Compound  System  Theory  Remark  Result
the gas-phase protolysis Nb((CH3)3CN)(N(CH3)2)3 + CH3OH → Nb((CH3)3CN)(N(CH3)2)2(CH3O) + HN(CH3)2  -  PW6B95-D3(BJ)//ωB97X-D3(BJ)  the same calculation in ωB97M-V missed its lab check on transition metals' reaction enthalpies  298 K reaction enthalpy -56.3 kJ mol⁻¹
the gas-phase ligand exchange GeH2(CH3)2 + Al(CH3)3 → GeH(CH3)3 + AlH(CH3)2  -  ωB97M-V//ωB97X-D3(BJ)  not checked against measurements  298 K reaction enthalpy 12.4 kJ mol⁻¹; ΔG_r at 1 bar and 100 °C 12.2 kJ mol⁻¹; ΔG_r at 1 bar and 200 °C 11.8 kJ mol⁻¹; ΔG_r at 1 bar and 300 °C 11.3 kJ mol⁻¹; ΔG_r at 1 bar and 400 °C 10.8 kJ mol⁻¹
protolytic elimination of HF from InHF2 + H2 to form InH2F in the gas phase  -  r2SCAN-D4//ωB97X-D3(BJ)  -  298 K reaction enthalpy 52.6 kJ mol⁻¹
gas-phase reaction Al(CH3CH(CH3)O)(CH3)2 + Si(OH)2(OSiH3)2 → Al(OSi(OH)(OSiH3)2)(CH3)2 + CH3CH(CH3)OH  second reactant: a molecular model of a geminal silanol; surface modeled: silica  ωB97M-V//ωB97X-D3(BJ)  not checked against measurements; the pair has a much lower bound form, so the molecule may stay on the site instead; the new group bends back onto the metal, which a surface may not allow  298 K reaction enthalpy -39.2 kJ mol⁻¹; ΔG_r at 1 bar and 100 °C -27.2 kJ mol⁻¹; ΔG_r at 1 bar and 200 °C -24.4 kJ mol⁻¹; ΔG_r at 1 bar and 300 °C -21.6 kJ mol⁻¹; ΔG_r at 1 bar and 400 °C -18.8 kJ mol⁻¹
gas-phase protolysis Ir(CH2CHCHCH2)Cp + HCOOH → Ir(CH2CHCHCH2)(HCOO) + CpH  -  PW6B95-D3(BJ)//ωB97X-D3(BJ)  the same calculation in ωB97M-V missed its lab check on transition metals' reaction enthalpies  298 K reaction enthalpy 124.7 kJ mol⁻¹
gas-phase oxidative addition of CH4 to Cu(acac) giving CuH(acac)(CH3)  acac: acetylacetonate  PW6B95-D3(BJ)//ωB97X-D3(BJ)  the same calculation in ωB97M-V missed its lab check on transition metals' reaction enthalpies; a species has a lower, rearranged form; a species is a high-lying triplet, not what would really form  298 K reaction enthalpy 258.7 kJ mol⁻¹
gas-phase insertion Ni(tmeda)Cl2 + SiF2 → Ni(SiClF2)(tmeda)Cl  tmeda: tetramethylethylenediamine  PBE0-D3(BJ)//ωB97X-D3(BJ)  the same calculation in ωB97M-V missed its lab check on transition metals' reaction enthalpies  298 K reaction enthalpy -139.4 kJ mol⁻¹
the gas-phase reaction HfCpCl3 + B(OH)(OSiH3)2 → Hf(OB(OSiH3)2)Cl3 + CpH  second reactant: a molecular model of boron's hydroxyl; surface modeled: silica  ωB97M-V//ωB97X-D3(BJ)  not checked against measurements; the new group bends back onto the metal, which a surface may not allow  298 K reaction enthalpy 18.2 kJ mol⁻¹; ΔG_r at 1 bar and 100 °C 20.2 kJ mol⁻¹; ΔG_r at 1 bar and 200 °C 21.6 kJ mol⁻¹; ΔG_r at 1 bar and 300 °C 23.2 kJ mol⁻¹; ΔG_r at 1 bar and 400 °C 25.0 kJ mol⁻¹
abstraction RuCl2(CO)3(g) + CH3(g) → RuCl(CO)3(g) + CH3Cl(g)  -  ωB97M-V//ωB97X-D3(BJ)  this method missed its lab check on transition metals' reaction enthalpies  298 K reaction enthalpy -70.6 kJ mol⁻¹; ΔG_r at 1 bar and 100 °C -75.1 kJ mol⁻¹; ΔG_r at 1 bar and 200 °C -75.9 kJ mol⁻¹; ΔG_r at 1 bar and 300 °C -76.4 kJ mol⁻¹; ΔG_r at 1 bar and 400 °C -76.8 kJ mol⁻¹
protolytic elimination of H2 from SiH3N(CH3)2 + HBr to form SiH2BrN(CH3)2 in the gas phase  -  PW6B95-D3(BJ)//ωB97X-D3(BJ)  -  298 K reaction enthalpy -99.9 kJ mol⁻¹
protolytic elimination of HF from SiF4 + CH3C(O)OH to form SiF3OC(CH3)(O) in the gas phase  -  PBE0-D3(BJ)//ωB97X-D3(BJ)  -  298 K reaction enthalpy 50.1 kJ mol⁻¹
protolytic elimination of HN(CH3)2 from SiH3N(CH3)2 + PH3 to form PH2SiH3 in the gas phase  -  r2SCAN-D4//ωB97X-D3(BJ)  -  298 K reaction enthalpy 26.6 kJ mol⁻¹
the gas-phase ligand exchange HfCl4 + GeH4 → HfHCl3 + GeH3Cl  -  CCSD(T)//ωB97X-D3(BJ)  not checked against measurements  298 K reaction enthalpy 137.2 kJ mol⁻¹
the gas-phase oxidative addition CuCp + SiH2Cl2 → Cu(SiH2Cl)CpCl  -  CCSD(T)//ωB97X-D3(BJ)  the same calculation in ωB97M-V missed its lab check on transition metals' reaction enthalpies; a species has a lower, rearranged form; the bond is only partly broken in the product  298 K reaction enthalpy -62.7 kJ mol⁻¹
homogeneous gas reaction in which RuHCl3 and BH3 swap ligands to yield RuH2Cl2 and BH2Cl  -  ωB97M-V//ωB97X-D3(BJ)  not checked against measurements; a ground state's spin is unsure  298 K reaction enthalpy -99.0 kJ mol⁻¹; ΔG_r at 1 bar and 100 °C -109.4 kJ mol⁻¹; ΔG_r at 1 bar and 200 °C -112.4 kJ mol⁻¹; ΔG_r at 1 bar and 300 °C -115.4 kJ mol⁻¹; ΔG_r at 1 bar and 400 °C -118.5 kJ mol⁻¹
addition channel of the gas-phase RuOF4 + HF reaction leading to Ru(OH)F5  -  r2SCAN-D4//ωB97X-D3(BJ)  not checked against measurements; spin-contaminated  298 K reaction enthalpy 24.2 kJ mol⁻¹